## wurtzite GaN (space group P63mc), Mn on Ga's site next to interstitial Be, in its lowest form at each charge
HSE06 results
remark: not checked against measurements
transition level above valence band (+2/+1): 0.75 eV
pressure coefficient of the transition level's height above the valence band (+2/+1): 2 meV/GPa
pressure coefficient of the transition level's depth below the conduction band (+2/+1): 36 meV/GPa